Calculations on HgZn3S3Se (space group P3m1) with DFT (LDA) yield a reciprocal of the direction-averaged inverse hole effective mass of 0.285 m₀.
With DFT-r2SCAN, we obtain for Mg₅Se₃Te₂ (space group No. 44) a formation energy of -1.29 eV atom⁻¹.
With DFT-r2SCAN, we obtain for RbIn4I5 (space group I4/m) (+2.25% biaxial strain in the (001) plane) (remark: without LO-TO splitting) a highest Γ-point phonon frequency of 109 cm-1.
Calculations on BiGaF₆ (space group No. 148) (+1% (112̄0) biaxial strain) with DFT-r2SCAN (remark: without LO-TO splitting) yield a highest Γ-point phonon frequency of 582 cm-1.
Calculations on InGa₃BAs₅ (space group No. 160) with DFT-r2SCAN (remark: without LO-TO splitting) yield a highest Γ-point phonon frequency of 633 cm-1.
With DFT (LDA), we obtain for Pd2Si3 (space group P63/mmc) (-1.2% uniaxial strain along [0001]) a N(E) within ~0.2 eV of EF of 0.267 states/eV per atom, an E_strain of 1.543 meV atom⁻¹ and an applied uniaxial stress (σ > 0 for tension) of -2.779 GPa.
Calculations on cobalt monoboride (space group No. 62) with PBEsol+DMFT yield a maximum long-time d-shell magnetic moment in the paramagnetic phase of 0.057 μ_B, a largest instantaneous d-shell magnetic moment of 1.404 μ_B and a quasiparticle mass renormalisation of 1.285.
Calculations on CuAl2-type AgIn₂ with DFT-PBEsol yield a ρ(300 K) of 9.9 μΩ·cm.